compound, space group, method, magnetization M [μB per atom]
K2V8O17, #12, DFT-r2SCAN, 0.30